At the SevenNet-l3i5 (machine-learned potential) level, Ta8AlP3 in P422, no. 89 shows a bulk modulus B0 of 214 GPa. According to r2SCAN, W3Pb in Pm-3n, no. 223 has a bulk modulus B0 of 246 GPa. According to PBEsol, Hf5W2 in R-3m, no. 166 (remark: doubtful: the cells may differ in a second way, such as a distortion that only some of them made, so their differences needn't come from the stated change) has a bulk modulus B0 of 140 GPa. According to SevenNet-l3i5 (machine-learned potential), CoNb6 in I4/mmm has a bulk modulus B0 of 175 GPa. At the SevenNet-0 (machine-learned potential) level, Li3BiO4 in I4/mmm, no. 139 shows a bulk modulus B0 of 79 GPa. At the SevenNet-0 (machine-learned potential) level, Be3Zn3Se5Te in P3m1, no. 156 shows a bulk modulus B0 of 63 GPa. According to PBEsol, RaCrS2 in P4/nmm has a bulk modulus B0 of 57 GPa. According to PET-OMat-S (machine-learned potential), LaCoGa6 in P4/mmm, no. 123 has a bulk modulus B0 of 78 GPa.